Relaxed structures from a DFT study of Hf on Si's site near the interface of monoclinic HfO2(001) on amorphous SiO2

They can include metastable forms and reference structures, such as a clean host or a free molecule. Learned potentials proposed many of the starting structures, and made any amorphous part.

A periodic cell (Hf51O178Si38, charge +1, net moment 1 μB), relaxed in r2SCAN:
267
Lattice="11.4649 0 0 0.1224 11.5557 0 0 0 26.6217" pbc="T T T"
O 10.501 1.852 0.128
O 0.56 4.085 0.068
O 7.948 8.824 0.115
O 3.455 11.323 0.108
O 1.198 6.739 0.237
O 2.91 8.644 0.152
O 6.174 4.155 0.312
O 2.802 2.296 0.532
O 9.655 5.302 0.521
O 7.462 0.238 0.647
O 0.605 9.314 0.573
Hf 5.69 11.391 0.678
O 5.47 6.987 0.783
Hf 3.558 6.766 0.974
Hf 10.006 9.012 0.991
Hf 0.795 2.228 1.234
Hf 7.781 4.484 1.249
Hf 9.139 0.778 1.415
Hf 4.741 3.184 1.384
Hf 0.142 5.579 1.591
Hf 2.423 10.102 1.586
Hf 6.831 7.987 1.68
O 1.201 0.31 1.801
O 8.315 2.677 1.823
O 3.616 4.882 1.771
O 5.847 9.715 1.897
O 10.637 7.346 2.019
O 5.481 1.443 2.372
O 10.145 10.682 2.431
O 7.761 6.159 2.472
O 0.919 3.767 2.559
O 3.297 8.34 2.612
O 8.62 8.666 2.73
O 10.821 1.742 2.753
O 6.305 4.016 2.831
O 1.681 6.264 2.844
O 3.871 10.96 2.807
O 10.329 5.104 3.24
O 8.153 0.549 3.305
O 3.554 2.842 3.25
O 1.27 9.734 3.324
O 5.908 7.572 3.517
Hf 7.143 2.28 3.685
Hf 2.624 4.603 3.704
Hf 9.495 6.959 3.711
Hf 0.335 11.548 3.669
Hf 4.842 9.331 3.763
Hf 3.98 1.046 4.038
Hf 8.674 10.29 4.105
Hf 10.86 3.341 4.155
Hf 6.324 5.676 4.17
Hf 1.78 7.917 4.152
O 1.943 0.781 4.424
O 8.855 3.03 4.512
O 4.325 5.385 4.484
O 6.659 10.027 4.465
O 11.229 7.55 4.578
O 5.869 1.294 5.049
O 1.309 3.612 5.116
O 8.222 5.909 5.126
O 10.555 10.526 5.074
O 3.658 8.226 5.192
O 11.146 1.448 5.346
O 6.596 3.76 5.394
O 2.063 6.052 5.435
O 8.941 8.366 5.378
O 4.369 10.696 5.376
O 3.599 2.015 5.934
O 8.283 11.271 5.949
O 10.496 4.361 5.976
O 1.373 8.92 5.989
O 5.959 6.557 6.074
Hf 1.593 1.712 6.286
Hf 8.476 4.037 6.345
Hf 10.845 8.597 6.348
Hf 6.282 10.938 6.301
Hf 3.934 6.332 6.377
Hf 9.906 0.399 6.712
Hf 5.328 2.722 6.716
Hf 0.769 5.035 6.787
Hf 7.701 7.324 6.785
Hf 3.12 9.629 6.766
O 2.117 11.403 7.05
O 8.963 2.217 7.135
O 4.356 4.5 7.147
O 6.691 9.088 7.103
O 11.305 6.823 7.243
O 6.213 1.022 7.671
O 1.653 3.328 7.725
O 10.885 10.254 7.671
O 8.566 5.632 7.779
O 3.997 7.917 7.797
O 0.095 1.274 7.954
O 7.007 3.606 8.004
O 9.346 8.177 8.025
O 4.779 10.495 7.953
O 2.438 5.887 8.057
O 8.836 0.072 8.531
O 4.297 2.407 8.567
O 2.046 9.284 8.617
O 11.156 4.681 8.652
O 6.663 7.013 8.713
Hf 7.906 1.852 8.902
Hf 5.664 8.777 8.945
Hf 1.075 11.095 8.879
Hf 3.32 4.16 8.963
Hf 10.218 6.488 9.062
Hf 4.705 0.569 9.291
Hf 9.378 9.813 9.342
Hf 0.153 2.859 9.37
Hf 7.089 5.177 9.435
Hf 2.475 7.476 9.439
O 2.702 0.247 9.652
O 7.388 9.551 9.696
O 9.631 2.418 9.877
O 5.066 4.876 9.879
O 0.5 7.099 9.931
O 11.268 10.075 10.234
O 6.587 0.82 10.264
O 2.036 3.102 10.305
O 8.95 5.357 10.406
O 4.389 7.703 10.445
O 0.451 0.949 10.537
O 7.319 3.271 10.546
O 5.144 10.194 10.521
O 2.78 5.554 10.655
O 9.622 7.919 10.704
O 4.318 1.55 11.115
O 8.971 10.941 11.13
O 2.081 8.736 11.203
O 11.269 3.779 11.302
Hf 2.309 1.139 11.525
O 6.685 6.066 11.54
Hf 9.208 3.602 11.594
Hf 7.067 10.461 11.579
Hf 4.691 5.885 11.651
Hf 11.46 8.32 11.688
Hf 10.611 0.004 11.848
Hf 6.128 2.18 11.805
Hf 1.602 4.468 11.993
Hf 3.952 9.411 11.954
O 7.448 8.728 12.331
O 2.972 11.018 12.287
Hf 8.36 7.013 12.356
O 4.961 3.815 12.519
O 1.51 7.187 12.585
O 10.949 9.87 12.744
O 9.635 1.645 12.812
O 7.205 0.653 12.874
O 2.526 2.817 12.871
O 0.727 0.657 13.136
O 7.609 3.058 13.066
O 9.392 4.938 13.053
O 10.441 7.135 13.147
O 4.072 7.702 13.113
O 5.44 10.473 13.087
O 3.2 5.432 13.245
Si 3.985 3.017 13.577
O 0.568 5.053 13.557
O 4.774 1.537 13.656
Si 8.243 1.683 13.664
Si 2.73 6.934 13.66
Si 10.584 5.652 13.893
O 8.053 6.9 14.328
O 1.558 9.83 14.311
Si 5.159 11.54 14.276
Si 0.834 11.315 14.479
O 10.77 11.103 15.018
O 3.827 3.517 15.056
O 2.228 7.415 15.123
O 3.916 10.995 15.106
O 8.206 1.609 15.281
O 6.191 0.11 15.373
O 8.948 9.131 15.399
O 10.404 5.354 15.468
Si 1.545 8.824 15.596
O 1.533 0.432 15.725
Si 8.234 7.689 15.712
Si 10.263 9.869 15.958
O 11.465 8.755 16.063
Si 6.883 1.29 16.224
O 5.961 2.621 16.313
Si 2.894 11.123 16.343
O 6.791 7.896 16.381
Si 4.619 3.514 16.461
O 4.984 5.056 16.743
O 2.411 9.609 16.737
O 9.098 6.954 16.901
Si 10.266 5.844 17.007
O 9.937 10.533 17.377
O 3.547 2.936 17.509
O 0.226 6.468 17.466
O 4.561 7.608 17.55
O 3.417 0.32 17.599
O 7.107 0.754 17.722
Si 6.041 8.288 17.741
O 2.696 5.66 17.794
Si 4.26 6.029 17.826
O 6.2 9.882 17.881
O 9.961 4.684 18.134
Si 3.049 1.691 18.401
Si 1.348 6.081 18.567
O 1.463 1.683 18.699
Si 6.899 11.066 18.743
Si 9.901 10.581 18.986
O 6.618 7.656 19.13
O 4.93 5.633 19.242
O 8.338 10.724 19.416
O 10.753 0.228 19.478
O 0.709 4.932 19.516
O 1.724 7.35 19.463
Si 10.676 4.303 19.576
O 10.539 9.229 19.584
O 3.919 1.774 19.74
Si 0.324 1.419 19.838
O 10.851 2.732 19.88
O 5.801 11.365 19.885
Si 6.116 6.405 20.022
O 7.374 5.441 20.287
Hf 0.823 8.808 20.329
O 2.046 10.306 20.436
Si 4.801 0.862 20.735
O 9.826 4.887 20.836
O 1.12 1.07 21.233
O 5.934 1.768 21.431
Si 8.364 5.037 21.503
O 5.462 6.822 21.454
Si 2.227 11.373 21.649
O 3.692 0.208 21.746
O 5.245 4.202 21.985
O 7.797 3.634 22.149
O 0.572 8.432 22.197
Si 6.297 3.025 22.357
Si 5.058 5.708 22.559
O 8.343 6.228 22.632
O 1.695 10.672 23.042
O 3.575 5.839 23.128
Si 0.775 9.372 23.482
O 6.054 5.843 23.826
O 6.076 2.451 23.871
Si 7.447 6.619 23.946
O 10.797 9.83 24.026
O 7.156 8.178 24.233
O 10.121 0.72 24.362
O 11.243 2.999 24.431
O 1.757 4.641 24.377
O 8.287 10.433 24.532
O 3.538 1.439 24.601
Si 3.258 5.167 24.576
O 1.405 8.478 24.669
O 10.777 5.529 24.769
Si 9.811 10.787 24.843
Si 4.838 2.42 24.892
O 4.198 3.892 24.947
Si 0.37 4.361 25.076
Si 11.097 1.629 25.225
O 8.197 6.031 25.261
Si 7.287 9.405 25.297
O 1.134 1.085 25.697
O 3.467 6.213 25.734
O 5.947 10.177 25.725
Si 9.721 6.222 25.771
Si 2.774 1.096 25.99
O 10.17 7.732 26.024
Si 1.408 8.232 26.248
O 5.246 1.817 26.367
O 9.98 10.782 26.465

A periodic cell (Hf51O178Si38), relaxed in HSE06:
267
Lattice="11.4649 0 0 0.1224 11.5557 0 0 0 26.6217" pbc="T T T"
O 10.508 1.862 0.129
O 0.548 4.103 0.07
O 2.902 8.664 0.147
O 7.949 8.842 0.106
O 3.462 11.348 0.106
O 1.2 6.759 0.242
O 6.184 4.167 0.321
O 2.8 2.322 0.528
O 9.64 5.32 0.51
O 7.464 0.268 0.636
O 0.602 9.33 0.567
Hf 5.698 11.416 0.683
O 5.462 7.023 0.774
Hf 3.554 6.791 0.977
Hf 10.007 9.03 0.992
Hf 0.798 2.246 1.239
Hf 7.78 4.498 1.265
Hf 9.134 0.801 1.422
Hf 4.744 3.207 1.396
Hf 0.135 5.6 1.597
Hf 2.422 10.123 1.586
Hf 6.827 8.006 1.681
O 1.208 0.334 1.799
O 8.321 2.694 1.83
O 3.63 4.91 1.777
O 5.855 9.741 1.894
O 10.63 7.362 2.015
O 5.478 1.463 2.366
O 10.137 10.702 2.421
O 7.752 6.18 2.47
O 0.912 3.789 2.557
O 3.292 8.364 2.601
O 10.829 1.756 2.75
O 8.621 8.681 2.724
O 6.312 4.028 2.836
O 1.683 6.277 2.834
O 3.871 10.975 2.801
O 3.552 2.861 3.236
O 10.322 5.121 3.227
O 8.149 0.565 3.296
O 1.264 9.755 3.3
O 5.898 7.59 3.5
Hf 0.216 0.012 3.67
Hf 7.148 2.297 3.696
Hf 2.625 4.622 3.707
Hf 9.492 6.976 3.716
Hf 4.842 9.353 3.761
Hf 3.975 1.065 4.042
Hf 1.775 7.938 4.146
Hf 8.67 10.308 4.11
Hf 10.859 3.361 4.165
Hf 6.317 5.696 4.182
O 1.942 0.801 4.421
O 8.857 3.045 4.514
O 4.324 5.396 4.491
O 6.66 10.037 4.466
O 11.228 7.564 4.57
O 5.864 1.322 5.043
O 1.307 3.643 5.111
O 8.217 5.936 5.121
O 10.547 10.56 5.059
O 3.65 8.254 5.178
O 11.155 1.472 5.343
O 6.606 3.782 5.393
O 2.07 6.079 5.423
O 8.953 8.388 5.375
O 4.381 10.725 5.359
O 3.597 2.051 5.912
O 1.364 8.965 5.935
O 8.28 11.301 5.933
O 10.497 4.387 5.961
O 5.956 6.593 6.057
Hf 1.595 1.739 6.291
Hf 10.853 8.619 6.347
Hf 6.283 10.961 6.302
Hf 8.481 4.057 6.351
Hf 3.93 6.357 6.386
Hf 9.904 0.421 6.717
Hf 5.319 2.755 6.726
Hf 0.773 5.065 6.794
Hf 7.699 7.349 6.793
Hf 3.108 9.656 6.755
O 2.133 11.443 7.044
O 8.963 2.234 7.133
O 6.709 9.121 7.106
O 4.366 4.534 7.153
O 11.309 6.851 7.236
O 10.873 10.275 7.649
O 6.202 1.048 7.662
O 1.648 3.351 7.719
O 8.563 5.655 7.767
O 3.996 7.953 7.779
O 0.1 1.286 7.949
O 4.782 10.515 7.936
O 7.016 3.621 7.998
O 2.445 5.91 8.046
O 9.35 8.188 8.032
O 8.821 0.077 8.52
O 4.278 2.428 8.546
O 2.008 9.299 8.515
O 11.149 4.699 8.616
O 6.659 7.03 8.683
Hf 7.9 1.864 8.9
Hf 5.66 8.799 8.943
Hf 1.081 11.106 8.875
Hf 3.316 4.2 8.98
Hf 10.218 6.5 9.064
Hf 4.694 0.591 9.289
Hf 0.153 2.887 9.373
Hf 7.084 5.201 9.438
Hf 9.37 9.826 9.356
Hf 2.479 7.547 9.458
O 2.698 0.254 9.665
O 7.384 9.533 9.723
O 9.629 2.429 9.858
O 5.082 4.883 9.875
O 0.516 7.091 9.915
O 11.248 10.121 10.198
O 6.577 0.836 10.254
O 2.012 3.17 10.309
O 8.947 5.36 10.379
O 4.415 7.728 10.404
O 0.454 0.979 10.543
O 7.325 3.279 10.534
O 5.128 10.218 10.509
O 2.822 5.59 10.644
O 9.679 7.895 10.727
O 4.309 1.607 11.077
O 2.094 8.813 11.11
O 8.964 10.932 11.139
O 11.241 3.857 11.25
Hf 2.307 1.197 11.526
O 6.696 6.106 11.514
Hf 9.203 3.6 11.573
Hf 4.69 5.913 11.639
Hf 7.048 10.445 11.596
Hf 0.099 8.226 11.704
Hf 6.119 2.189 11.798
Hf 10.752 11.51 11.829
Hf 3.839 9.448 11.895
Hf 1.54 4.579 12.036
O 3.002 11.12 12.337
Hf 8.389 7.016 12.374
O 7.497 8.744 12.365
O 4.995 3.847 12.502
O 1.435 6.847 12.565
O 11.02 9.815 12.7
O 9.628 1.63 12.777
O 2.531 2.876 12.845
O 7.193 0.649 12.861
O 7.611 3.042 13.049
O 9.312 4.948 13.036
O 3.965 7.707 13.021
O 0.698 0.656 13.14
O 5.423 10.482 13.075
O 10.463 7.06 13.185
O 3.259 5.388 13.286
Si 3.983 3.087 13.546
O 4.779 1.586 13.609
Si 8.245 1.668 13.633
O 0.438 4.76 13.647
Si 2.674 6.877 13.599
Si 10.545 5.555 13.909
Si 5.012 0.026 14.224
O 8.04 6.908 14.35
O 1.568 9.826 14.29
Si 0.811 11.295 14.46
O 10.746 11.054 14.984
O 3.85 3.502 15.056
O 2.213 7.41 15.063
O 3.889 11.095 15.086
O 6.157 0.144 15.34
O 8.205 1.6 15.254
O 10.291 5.288 15.484
O 8.961 9.102 15.466
Si 1.57 8.817 15.565
O 1.469 0.394 15.742
Si 8.228 7.666 15.739
Si 10.285 9.848 15.972
O 11.505 8.759 16.079
Si 6.881 1.295 16.191
O 5.986 2.638 16.332
Si 2.873 11.129 16.32
O 6.786 7.89 16.407
Si 4.629 3.506 16.457
O 2.463 9.59 16.689
O 4.974 5.048 16.761
O 9.071 6.919 16.938
Si 10.22 5.79 17.009
O 0.201 6.393 17.425
O 9.997 10.538 17.387
O 3.555 2.92 17.499
O 3.358 0.31 17.606
O 4.552 7.596 17.566
O 7.11 0.737 17.681
O 2.685 5.651 17.813
Si 4.247 6.02 17.835
Si 6.027 8.283 17.754
O 6.183 9.876 17.9
O 9.93 4.651 18.162
Si 3.032 1.692 18.392
Si 1.315 6.063 18.545
O 1.451 1.721 18.712
Si 6.901 11.074 18.721
Si 9.908 10.601 18.987
O 6.599 7.658 19.145
O 4.915 5.63 19.253
O 1.654 7.356 19.418
O 8.341 10.74 19.391
O 10.749 0.25 19.489
O 0.684 4.937 19.525
Si 10.658 4.299 19.597
O 10.523 9.259 19.623
O 3.904 1.767 19.731
Si 0.325 1.431 19.853
O 10.85 2.738 19.931
O 5.823 11.398 19.874
Si 6.096 6.407 20.028
O 7.353 5.444 20.294
Hf 0.805 8.804 20.338
O 2.043 10.289 20.438
Si 4.799 0.871 20.722
O 9.807 4.894 20.849
O 1.131 1.058 21.232
O 5.909 1.792 21.432
Si 8.344 5.048 21.507
O 5.44 6.832 21.454
Si 2.235 11.359 21.641
O 3.699 0.193 21.726
O 5.238 4.222 22.003
O 7.78 3.647 22.155
O 0.573 8.425 22.208
Si 6.282 3.039 22.363
Si 5.046 5.729 22.568
O 8.324 6.25 22.619
O 1.706 10.662 23.033
O 3.564 5.857 23.133
Si 0.775 9.375 23.482
O 6.046 5.886 23.825
O 6.066 2.461 23.871
Si 7.442 6.654 23.937
O 10.8 9.853 24.011
O 7.156 8.21 24.224
O 10.133 0.735 24.364
O 11.241 3.012 24.437
O 1.752 4.651 24.38
O 8.295 10.449 24.521
O 3.535 1.462 24.602
Si 3.249 5.183 24.58
O 1.397 8.492 24.674
O 10.774 5.54 24.769
Si 9.817 10.802 24.838
Si 4.831 2.44 24.895
O 4.197 3.913 24.932
Si 0.365 4.375 25.082
Si 11.103 1.643 25.231
O 8.204 6.062 25.236
Si 7.292 9.431 25.296
O 1.141 1.108 25.698
O 3.456 6.222 25.738
O 5.957 10.205 25.72
Si 9.719 6.24 25.766
Si 2.78 1.121 25.996
O 10.174 7.743 26.024
Si 1.402 8.247 26.252
O 5.233 1.842 26.367
O 9.98 10.791 26.455

A periodic cell (Hf51O178Si38, charge -1, net moment 1 μB), relaxed in HSE06:
267
Lattice="11.4649 0 0 0.1224 11.5557 0 0 0 26.6217" pbc="T T T"
O 10.51 1.862 0.132
O 0.546 4.108 0.074
O 7.946 8.842 0.105
O 3.465 11.353 0.107
O 1.194 6.763 0.238
O 2.897 8.67 0.15
O 6.188 4.174 0.317
O 2.797 2.328 0.528
O 9.636 5.325 0.507
O 7.466 0.267 0.64
O 0.597 9.335 0.575
Hf 5.698 11.423 0.698
O 5.451 7.03 0.784
Hf 3.544 6.797 0.993
Hf 10.002 9.036 1.002
Hf 0.797 2.251 1.25
Hf 7.779 4.502 1.27
Hf 9.133 0.806 1.434
Hf 4.749 3.215 1.405
Hf 0.133 5.605 1.607
Hf 2.422 10.13 1.596
Hf 6.822 8.009 1.69
O 1.209 0.341 1.8
O 8.323 2.698 1.827
O 3.627 4.911 1.77
O 5.854 9.747 1.893
O 10.624 7.365 2.012
O 5.479 1.464 2.363
O 10.137 10.706 2.42
O 7.75 6.186 2.47
O 0.912 3.794 2.561
O 3.292 8.37 2.603
O 8.619 8.688 2.725
O 10.827 1.761 2.753
O 6.309 4.031 2.83
O 1.69 6.285 2.825
O 3.874 10.982 2.801
O 3.558 2.871 3.239
O 10.325 5.13 3.231
O 8.153 0.575 3.303
O 1.266 9.765 3.303
O 5.902 7.601 3.505
Hf 0.214 0.02 3.684
Hf 7.147 2.307 3.707
Hf 2.624 4.63 3.716
Hf 9.489 6.985 3.727
Hf 4.844 9.363 3.772
Hf 3.973 1.073 4.056
Hf 8.668 10.314 4.125
Hf 10.859 3.367 4.18
Hf 6.319 5.701 4.191
Hf 1.775 7.945 4.157
O 1.939 0.811 4.419
O 8.857 3.056 4.51
O 4.323 5.412 4.477
O 6.657 10.053 4.463
O 11.227 7.576 4.564
O 5.866 1.332 5.042
O 1.311 3.654 5.11
O 8.219 5.948 5.119
O 10.548 10.573 5.061
O 3.65 8.268 5.178
O 11.155 1.484 5.347
O 6.605 3.792 5.381
O 2.07 6.092 5.415
O 8.954 8.401 5.371
O 4.379 10.738 5.359
O 3.597 2.049 5.915
O 1.363 8.972 5.936
O 8.28 11.294 5.946
O 10.496 4.385 5.97
O 5.955 6.595 6.054
Hf 1.594 1.747 6.305
Hf 6.278 10.973 6.317
Hf 8.475 4.05 6.368
Hf 3.928 6.366 6.391
Hf 10.849 8.631 6.356
Hf 9.894 0.442 6.743
Hf 5.326 2.764 6.739
Hf 0.771 5.08 6.804
Hf 7.695 7.36 6.804
Hf 3.107 9.665 6.768
O 2.129 11.449 7.042
O 8.939 2.229 7.124
O 4.352 4.537 7.13
O 6.703 9.132 7.095
O 11.305 6.864 7.226
O 6.195 1.05 7.665
O 1.645 3.36 7.714
O 10.872 10.28 7.655
O 8.566 5.657 7.763
O 3.994 7.959 7.775
O 4.777 10.518 7.936
O 0.104 1.293 7.951
O 7.003 3.627 7.978
O 2.442 5.922 8.037
O 9.347 8.196 8.028
O 4.277 2.445 8.543
O 2.008 9.307 8.519
O 8.843 0.098 8.552
O 11.177 4.733 8.622
O 6.659 7.057 8.663
Hf 5.657 8.809 8.949
Hf 1.075 11.116 8.886
Hf 7.885 1.871 8.962
Hf 3.316 4.213 8.983
Hf 10.209 6.507 9.078
Hf 4.696 0.606 9.299
Hf 0.162 2.909 9.383
Hf 7.093 5.215 9.434
Hf 9.377 9.83 9.371
Hf 2.476 7.55 9.466
O 2.694 0.257 9.659
O 7.389 9.54 9.715
O 9.636 2.543 9.76
O 5.053 4.949 9.831
O 0.512 7.106 9.915
O 6.566 0.786 10.243
O 11.261 10.125 10.21
O 2.038 3.169 10.309
O 8.941 5.42 10.396
O 4.404 7.739 10.399
O 7.222 3.404 10.502
O 5.13 10.21 10.516
O 0.446 0.988 10.552
O 2.796 5.598 10.646
O 9.686 7.923 10.722
O 4.329 1.591 11.079
O 2.092 8.803 11.12
O 8.98 10.914 11.155
O 11.249 3.821 11.257
Hf 2.33 1.195 11.52
O 6.674 6.122 11.497
Hf 9.14 3.499 11.556
Hf 4.685 5.896 11.631
Hf 7.058 10.429 11.609
Hf 0.1 8.219 11.713
Hf 6.206 2.167 11.796
Hf 3.847 9.435 11.896
Hf 10.762 11.506 11.851
Hf 1.53 4.555 12.04
Hf 8.397 6.972 12.331
O 7.508 8.717 12.347
O 3.003 11.108 12.327
O 5.02 3.855 12.475
O 1.424 6.843 12.585
O 11.037 9.807 12.72
O 9.664 1.603 12.839
O 2.555 2.862 12.846
O 7.226 0.58 12.917
O 9.279 4.913 13.005
O 3.966 7.693 13.021
O 7.593 3.016 13.138
O 5.424 10.456 13.09
O 0.715 0.645 13.16
O 10.45 7.023 13.168
O 3.253 5.374 13.287
Si 4.025 3.075 13.512
O 4.821 1.578 13.6
O 0.425 4.735 13.65
Si 2.676 6.863 13.599
Si 8.26 1.631 13.659
Si 10.51 5.505 13.874
Si 5.035 0.025 14.218
O 8.025 6.881 14.326
O 1.583 9.817 14.305
Si 0.82 11.283 14.474
O 3.9 3.493 15.028
O 10.759 11.036 15.008
O 2.232 7.397 15.073
O 3.886 11.131 15.072
O 8.226 1.554 15.289
O 6.149 0.124 15.372
O 8.992 9.061 15.437
O 10.25 5.235 15.458
Si 1.596 8.804 15.574
Si 8.231 7.639 15.705
O 1.464 0.374 15.772
Si 10.297 9.817 15.972
O 11.536 8.752 16.111
Si 6.893 1.273 16.204
Si 2.889 11.123 16.317
O 6.008 2.623 16.357
Si 4.649 3.49 16.438
O 6.801 7.898 16.396
O 2.506 9.576 16.688
O 4.985 5.031 16.765
O 9.065 6.891 16.917
Si 10.203 5.75 16.973
O 0.195 6.339 17.378
O 9.959 10.482 17.392
O 3.556 2.907 17.471
O 3.368 0.295 17.614
O 4.564 7.577 17.56
O 7.113 0.722 17.704
Si 6.039 8.268 17.744
O 2.686 5.638 17.807
Si 4.249 6.003 17.828
O 6.183 9.858 17.921
O 9.915 4.628 18.15
Si 3.04 1.688 18.376
Si 1.3 6.045 18.512
O 1.457 1.722 18.702
Si 6.899 11.06 18.734
Si 9.897 10.587 18.988
O 6.609 7.632 19.134
O 4.902 5.62 19.256
O 1.619 7.351 19.376
O 8.336 10.73 19.416
O 10.749 0.245 19.451
O 0.671 4.93 19.51
Si 10.647 4.287 19.581
O 3.909 1.774 19.719
O 10.518 9.261 19.654
Si 0.323 1.423 19.83
O 10.846 2.728 19.921
O 5.819 11.389 19.887
Si 6.09 6.393 20.022
O 7.342 5.424 20.294
Hf 0.804 8.791 20.337
O 2.045 10.274 20.433
Si 4.793 0.874 20.716
O 9.799 4.882 20.838
O 1.119 1.044 21.215
O 5.9 1.796 21.432
O 5.438 6.83 21.448
Si 8.34 5.042 21.503
Si 2.228 11.352 21.63
O 3.688 0.2 21.717
O 5.234 4.224 22.008
O 7.777 3.644 22.161
O 0.587 8.411 22.21
Si 6.276 3.039 22.367
Si 5.044 5.734 22.57
O 8.322 6.252 22.607
O 1.702 10.659 23.023
O 3.564 5.867 23.138
Si 0.772 9.372 23.479
O 6.049 5.894 23.821
O 6.063 2.461 23.873
Si 7.446 6.663 23.931
O 10.793 9.855 23.99
O 7.157 8.219 24.22
O 10.137 0.737 24.364
O 11.246 3.014 24.442
O 1.752 4.658 24.384
O 8.294 10.453 24.519
O 3.533 1.47 24.606
Si 3.249 5.194 24.588
O 1.391 8.503 24.68
O 10.775 5.543 24.769
Si 9.818 10.802 24.836
Si 4.829 2.446 24.902
O 4.2 3.922 24.926
Si 0.366 4.378 25.089
Si 11.106 1.643 25.237
O 8.211 6.069 25.224
Si 7.29 9.438 25.3
O 1.142 1.103 25.693
O 3.455 6.231 25.744
O 5.957 10.214 25.721
Si 9.722 6.248 25.767
Si 2.779 1.125 26.002
O 10.174 7.752 26.02
Si 1.397 8.254 26.26
O 5.234 1.851 26.37
O 9.984 10.789 26.449
